Simulation summary

| Compound | Symmetry | Method | Shear modulus of elasticity [GPa] | Modulus of elasticity in tension [GPa] |
|---|---|---|---|---|
| ErPdIn | P-62m | r2SCAN+rVV10 | 34 | 91 |
| cubic Na₁₅Pb₄ | I4̄3d | r²SCAN | 8 | 21 |
| Hg8Zn3MnSe12 | P1 | r2SCAN+rVV10 | 16 | 44 |
| VCuAl2 | P4/mmm | r²SCAN | 75 | 191 |
| triclinic Fe₉O₁₀ | P1̄ | r2SCAN+U+rVV10 | 70 | 184 |
| L12 CrPd₃ | Pm3̄m | r²SCAN | 57 | 154 |
| InF3 | C2/m | r²SCAN | 12 | 31 |
| orthorhombic ZnV₃O₈ | Iba2 | r2SCAN+U | 46 | 122 |
| orthorhombic Ca₂GdO₃ | Immm | r2SCAN+rVV10 | 85 | 210 |
| tetragonal AgCuCdSiTe₄ | I4̄ | r²SCAN | 19 | 50 |
| tetragonal CsRu₂S₂ | I4/mmm | r²SCAN | 43 | 108 |
| trigonal LaTiSbO₆ | P312 | r²SCAN | 56.6 | 150 |